Calculated properties

Task: estimate the Boltzmann equation in the hybrid HSE06 result for InSc3N2 (P63/mmc) (temperature: 900).
Answer: average phonon linewidth-to-frequency ratio at 900 K from the Boltzmann transport equation with HSE06 3.41 % and wave-like tunneling fraction of κL at 900 K from the Boltzmann transport equation with HSE06 4.94 %